DFT results

With DFT (r2SCAN), we obtain for monoclinic Ba2Sn2Ge (C2/m) a volume of 34.3 Å³ per atom.

With DFT (r2SCAN), we obtain for monoclinic BaSr2WO6 (P21/c) a volume of 15.7 Å³ per atom.

With DFT (r2SCAN), we obtain for hexagonal Sr2CuAgP2 (P-6m2) a volume of 22.1 Å³ per atom.

With DFT (r2SCAN), we obtain for tetragonal MnAu4Zn3 (P4/mmm) a volume of 15.8 Å³ per atom.

With DFT (r2SCAN), we obtain for hexagonal La2GaAl2Si (P-6m2) a volume of 23.9 Å³ per atom.

With DFT (r2SCAN), we obtain for monoclinic NiP4 (P21/c) a volume of 15.1 Å³ per atom.

Calculations on monoclinic KTlSiSe3 (C2/m) with r²SCAN+rVV10 yield a volume of 29.5 Å³ per atom.

With r²SCAN+rVV10, we obtain for triclinic C12H11BrN2O2 (P-1) a volume of 10.2 Å³ per atom.